ScGaO₃ (P6₃/mmc) by HSE06 hybrid DFT => computed band gap 3.8 eV